First-principles data

Hf₃Ru₄Sb in R3̄m, #166 by r2SCAN meta-GGA => imaginary dielectric function ε_2 (interband only) at 0.5 eV 17, imaginary dielectric function ε_2 (interband only) at 0.75 eV 8.4, imaginary dielectric function ε_2 (interband only) at 1 eV 6.3, imaginary dielectric function ε_2 (interband only) at 1.25 eV 9.5, imaginary dielectric function ε_2 (interband only) at 1.5 eV 20, imaginary dielectric function ε_2 (interband only) at 2 eV 25
Ti₃In in I4/mmm, #139 by r2SCAN meta-GGA => unscreened free-carrier plasma energy ħω_p 2.21 eV, lowest volume plasmon energy E_p 14.50 eV, plasmonic figure of merit −ε′/ε″ at 633 nm 0.03, fraction of incident sunlight absorbed by an opaque specimen 43 %, daylight transmittance of a 10 nm film 22 %, mean imaginary part of the interband dielectric function from 800 to 2500 nm 35
BaMnBiF in P4/nmm, #129 by r2SCAN+rVV10 => band gap pressure coefficient -9.1 meV/GPa, theoretical volume deformation potential of the band gap a_V 0.40 eV, theoretical a_V (lowest direct gap) 0.50 eV, volume scaling exponent of the magnetic moment 0.18, B 44.2 GPa
Sn4GeS5 in I4 by HSE06 hybrid DFT => theoretical minimum direct band gap 0.73 eV, theoretical E_g^SOC 0.63 eV, theoretical min. direct gap (incl. SOC) 0.64 eV